First-principles data

At the DFT-HSE06 level, CsCr3S5 (space group C2/m) shows a theoretical E_g of 2.05 eV.

At the DFT-HSE06 level, TlAmS2 (space group R-3m) shows a theoretical E_g of 1.33 eV.

According to DFT-HSE06, AgInW2O8 (space group C2/c) has a theoretical E_g of 3.30 eV. Experiment gives AgInW2O8 (phase not stated) a band gap of 3.12 eV.

According to DFT-HSE06, Cm2Cl5 (space group C2/c) has a theoretical E_g of 0.50 eV.

At the DFT-HSE06 level, Bi3AuO6 (space group P2/m) shows a theoretical E_g of 2.37 eV.

According to DFT-HSE06, Zn3Al2Se6 (space group R3) has a theoretical E_g of 2.84 eV.

At the DFT-HSE06 level, SrNbO3 (space group P4/mbm) shows a theoretical E_g of 0.00 eV.

According to DFT-HSE06, Ni3S4 (space group C2/m) has a theoretical E_g of 0.00 eV.

At the DFT-HSE06 level, MgMn2O4 (space group Cc) shows a theoretical E_g of 2.22 eV.

At the DFT-r2SCAN level, Mg5ZrAu4 (space group P4/mmm) shows a theoretical E_g of 0.00 eV.

According to DFT-HSE06, K4PdO4 (space group I4/m) has a theoretical E_g of 0.00 eV.

At the DFT-HSE06 level, TlReCl6 (space group C2/c) shows a theoretical E_g of 0.41 eV.

According to DFT-HSE06, Ca2PaPuN4 (space group P2/m) has a theoretical E_g of 0.00 eV.

According to DFT-HSE06, Li4Ge9O20 (space group C2) has a theoretical E_g of 5.10 eV.

At the DFT-HSE06 level, Cs3RbTe2O8 (space group P-3m1) shows a theoretical E_g of 4.94 eV.

According to DFT-r2SCAN, Cs6Hg2Cl (space group P21/c) has a theoretical E_g of 0.00 eV.

According to DFT-HSE06, PrCuPb (space group P63/mmc) (remark: 4f levels left out) has a theoretical E_g of 0.00 eV.

According to DFT-HSE06, Tl2SrCaBr6 (space group R3) has a theoretical E_g of 5.00 eV.

According to DFT-HSE06, NaInGe2Cl8 (space group P-1) has a theoretical E_g of 3.75 eV.

According to DFT-HSE06, CsAg3Cd4F12 (space group Im-3) has a theoretical E_g of 3.09 eV.

According to DFT-HSE06, ThCdAsN (space group R-3m) has a theoretical E_g of 1.10 eV.

According to DFT-HSE06, ThCr2Si2-type TlCo2S2 has a theoretical E_g of 0.00 eV.

According to DFT-r2SCAN, K4Sc3PaS8 (space group R-3m) has a theoretical E_g of 0.00 eV.

At the DFT-r2SCAN level, Ba3Ag2In (space group Cmmm) shows a theoretical E_g of 0.00 eV.